Calculated properties

Within DFT-r2SCAN, Rh2PtAl (space group Cmmm) is found to have a volume-normalised absorption cross-section of a small spherical particle in water over 400–700 nm of 16 μm²/μm³ and a volume-normalised absorption cross-section of a small spherical particle in water over 700–1350 nm of 3.3 μm²/μm³.

Sc2Zn6Ge3 (space group P-62m) was studied in DFT-r2SCAN, where its volume-normalised absorption cross-section of a small spherical particle in water over 400–700 nm equals 8.8 μm²/μm³ and its volume-normalised absorption cross-section of a small spherical particle in water over 700–1350 nm equals 2.3 μm²/μm³.

In5Te (space group Cmmm, #65) was studied in DFT-r2SCAN, where its volume-normalised absorption cross-section of a small spherical particle in water over 400–700 nm equals 10 μm²/μm³ and its volume-normalised absorption cross-section of a small spherical particle in water over 700–1350 nm equals 2.4 μm²/μm³.

Ga2RhMn (space group P4/mmm, #123) was studied in DFT-r2SCAN, where its volume-normalised absorption cross-section of a small spherical particle in water over 400–700 nm equals 16 μm²/μm³ and its volume-normalised absorption cross-section of a small spherical particle in water over 700–1350 nm equals 6.6 μm²/μm³.

Within DFT-r2SCAN, Zr3Pd4Ge4 (space group Immm) is found to have a volume-normalised absorption cross-section of a small spherical particle in water over 400–700 nm of 12 μm²/μm³ and a volume-normalised absorption cross-section of a small spherical particle in water over 700–1350 nm of 4.6 μm²/μm³.

Within DFT-r2SCAN, Pt3Pd2Mg2 (space group C2/m, #12) is found to have a volume-normalised absorption cross-section of a small spherical particle in water over 400–700 nm of 16 μm²/μm³ and a volume-normalised absorption cross-section of a small spherical particle in water over 700–1350 nm of 3.8 μm²/μm³.

LaPtZn2 (space group Cmcm) was studied in DFT-r2SCAN, where its volume-normalised absorption cross-section of a small spherical particle in water over 400–700 nm equals 16 μm²/μm³ and its volume-normalised absorption cross-section of a small spherical particle in water over 700–1350 nm equals 6.3 μm²/μm³.

Within DFT-r2SCAN, Sc4SiC2S (space group P-6m2) is found to have a volume-normalised absorption cross-section of a small spherical particle in water over 400–700 nm of 18 μm²/μm³ and a volume-normalised absorption cross-section of a small spherical particle in water over 700–1350 nm of 4.5 μm²/μm³.

AlSrSi (space group P-6m2, #187) was studied in DFT-r2SCAN, where its volume-normalised absorption cross-section of a small spherical particle in water over 400–700 nm equals 12 μm²/μm³ and its volume-normalised absorption cross-section of a small spherical particle in water over 700–1350 nm equals 12 μm²/μm³.

Within r²SCAN+rVV10, YCa2SrSe4 (space group P2/m, #10) is found to have a volume-normalised absorption cross-section of a small spherical particle in water over 400–700 nm of 2.3 μm²/μm³ and a volume-normalised absorption cross-section of a small spherical particle in water over 700–1350 nm of 23 μm²/μm³.

Within DFT-r2SCAN, Y6P5F (space group C2/m, #12) is found to have a volume-normalised absorption cross-section of a small spherical particle in water over 400–700 nm of 11 μm²/μm³ and a volume-normalised absorption cross-section of a small spherical particle in water over 700–1350 nm of 16 μm²/μm³.

Ca6PtAg (space group Amm2) was studied in DFT-r2SCAN, where its volume-normalised absorption cross-section of a small spherical particle in water over 400–700 nm equals 59 μm²/μm³ and its volume-normalised absorption cross-section of a small spherical particle in water over 700–1350 nm equals 5.9 μm²/μm³.

In2Ag (space group Fm-3m, #225) was studied in DFT-r2SCAN, where its volume-normalised absorption cross-section of a small spherical particle in water over 400–700 nm equals 6.5 μm²/μm³ and its volume-normalised absorption cross-section of a small spherical particle in water over 700–1350 nm equals 2.9 μm²/μm³.

Within DFT-r2SCAN, Sn4Zn4Sr3 (space group Immm, #71) is found to have a volume-normalised absorption cross-section of a small spherical particle in water over 400–700 nm of 13 μm²/μm³ and a volume-normalised absorption cross-section of a small spherical particle in water over 700–1350 nm of 5.5 μm²/μm³.

Sn6Ir4Y (space group I-42m, #121) was studied in DFT-r2SCAN, where its volume-normalised absorption cross-section of a small spherical particle in water over 400–700 nm equals 8.0 μm²/μm³ and its volume-normalised absorption cross-section of a small spherical particle in water over 700–1350 nm equals 5.3 μm²/μm³.

Er2Al (space group Pnma) was studied in DFT-r2SCAN, where its volume-normalised absorption cross-section of a small spherical particle in water over 400–700 nm equals 18 μm²/μm³ and its volume-normalised absorption cross-section of a small spherical particle in water over 700–1350 nm equals 5.3 μm²/μm³.

Pd5Bi6 (space group Immm) was studied in DFT-r2SCAN, where its volume-normalised absorption cross-section of a small spherical particle in water over 400–700 nm equals 17 μm²/μm³ and its volume-normalised absorption cross-section of a small spherical particle in water over 700–1350 nm equals 4.3 μm²/μm³.

Within DFT-r2SCAN, Ni2Mg3Y2 (space group C2/m, #12) is found to have a volume-normalised absorption cross-section of a small spherical particle in water over 400–700 nm of 21 μm²/μm³ and a volume-normalised absorption cross-section of a small spherical particle in water over 700–1350 nm of 5.4 μm²/μm³.

Sc2CuAs (space group P21/m) was studied in DFT-r2SCAN, where its volume-normalised absorption cross-section of a small spherical particle in water over 400–700 nm equals 15 μm²/μm³ and its volume-normalised absorption cross-section of a small spherical particle in water over 700–1350 nm equals 8.7 μm²/μm³.

Within DFT-r2SCAN, ScCuIn (space group P-6m2) is found to have a volume-normalised absorption cross-section of a small spherical particle in water over 400–700 nm of 21 μm²/μm³ and a volume-normalised absorption cross-section of a small spherical particle in water over 700–1350 nm of 5.9 μm²/μm³.

Within DFT-r2SCAN, AgSc2S (space group Cmcm, #63) is found to have a volume-normalised absorption cross-section of a small spherical particle in water over 400–700 nm of 29 μm²/μm³ and a volume-normalised absorption cross-section of a small spherical particle in water over 700–1350 nm of 6.9 μm²/μm³.

Within r²SCAN+rVV10, C18H16IS8 (space group P-1) is found to have a volume-normalised absorption cross-section of a small spherical particle in water over 400–700 nm of 5.4 μm²/μm³ and a volume-normalised absorption cross-section of a small spherical particle in water over 700–1350 nm of 0.42 μm²/μm³.

GaMg5 (space group P-6m2, #187) was studied in DFT-r2SCAN, where its volume-normalised absorption cross-section of a small spherical particle in water over 400–700 nm equals 5.4 μm²/μm³ and its volume-normalised absorption cross-section of a small spherical particle in water over 700–1350 nm equals 1.3 μm²/μm³.

Within DFT-r2SCAN, NaCl-type tin arsenide is found to have a volume-normalised absorption cross-section of a small spherical particle in water over 400–700 nm of 6.7 μm²/μm³ and a volume-normalised absorption cross-section of a small spherical particle in water over 700–1350 nm of 4.2 μm²/μm³.

Within DFT-r2SCAN, B1 zirconium nitride is found to have a volume-normalised absorption cross-section of a small spherical particle in water over 400–700 nm of 70 μm²/μm³ and a volume-normalised absorption cross-section of a small spherical particle in water over 700–1350 nm of 0.52 μm²/μm³.

Au6SrGe3 (space group R3, #146) was studied in DFT-r2SCAN, where its volume-normalised absorption cross-section of a small spherical particle in water over 400–700 nm equals 16 μm²/μm³ and its volume-normalised absorption cross-section of a small spherical particle in water over 700–1350 nm equals 5.2 μm²/μm³.

Mg4PdPt2 (space group R-3m) was studied in DFT-r2SCAN, where its volume-normalised absorption cross-section of a small spherical particle in water over 400–700 nm equals 21 μm²/μm³ and its volume-normalised absorption cross-section of a small spherical particle in water over 700–1350 nm equals 3.5 μm²/μm³.

Within DFT-r2SCAN, CuNiAs2 (space group P-3m1, #164) is found to have a volume-normalised absorption cross-section of a small spherical particle in water over 400–700 nm of 16 μm²/μm³ and a volume-normalised absorption cross-section of a small spherical particle in water over 700–1350 nm of 3.0 μm²/μm³.

Au6ZnGa (space group P-1) was studied in DFT-r2SCAN, where its volume-normalised absorption cross-section of a small spherical particle in water over 400–700 nm equals 17 μm²/μm³ and its volume-normalised absorption cross-section of a small spherical particle in water over 700–1350 nm equals 2.3 μm²/μm³.

Ga3Ir4HfY2 (space group P-4m2, #115) was studied in DFT-r2SCAN, where its volume-normalised absorption cross-section of a small spherical particle in water over 400–700 nm equals 14 μm²/μm³ and its volume-normalised absorption cross-section of a small spherical particle in water over 700–1350 nm equals 5.4 μm²/μm³.

Within DFT-r2SCAN, B2 AuYb is found to have a volume-normalised absorption cross-section of a small spherical particle in water over 400–700 nm of 32 μm²/μm³ and a volume-normalised absorption cross-section of a small spherical particle in water over 700–1350 nm of 3.9 μm²/μm³.

Within DFT-r2SCAN, Rh3Ru (space group P4/mmm, #123) is found to have a volume-normalised absorption cross-section of a small spherical particle in water over 400–700 nm of 6.0 μm²/μm³ and a volume-normalised absorption cross-section of a small spherical particle in water over 700–1350 nm of 1.4 μm²/μm³.